Calculated properties

## monoclinic FeZr₁₀Sb₅ (#5), neutral missing Zr atom (v_Zr) (15-fold site), 32-atom cell
PBEsol+DMFT results
largest paramagnetic-state d-shell local moment at long times: 1.330 Bohr magnetons
largest instantaneous d-shell magnetic moment: 2.181 Bohr magnetons

## tetragonal Ag₂Ti₃ (#139)
r2SCAN+SOC results
density of states within about 0.4 eV of the Fermi energy: 1.036 states/eV per atom

## Cs2AuH5 (I4mm), (100) surface, 6.2 Å film
DFT-HSE06 results
separation of the film's two opposite outermost atomic planes: 5.000 Å
shortest interatomic distance: 1.625 Å

## tetragonal AlPt₃ (#127)
GAM results
density of states within about 0.4 eV of the Fermi energy: 0.591 states/eV per atom

## tetragonal VO (001) surface (#129), 8.9 Å film
DFT-PBEsol results
average nearest-neighbor distance ⟨dNN⟩: 2.033 Å
separation of the film's two opposite outermost atomic planes: 7.329 Å
shortest interatomic distance: 2.007 Å

## tetragonal Pd₄WV (101) surface (#123), 10.6 Å film
DFT-HSE06 results
density of states within about 0.2 eV of the Fermi energy: 0.474 states/eV per atom
spin polarisation of the electronic states near the Fermi level: 11.40 %
maximum site-projected spin moment: 2.218 Bohr magnetons

## trigonal SnHf₃S₄Se₄ (#156)
vdW-DF results
computed largest Eg near the Fermi energy: 0.678 eV
computed energy separation between the highest filled and lowest empty states: 0.678 eV

## monoclinic AlWO₄ (#12), Re-for-W substitution (Re_W), 1 in 6
r2SCAN+D3(BJ)-ATM results
M_tot per cell: 1 Bohr magnetons
maximum site-projected spin moment: 0.461 Bohr magnetons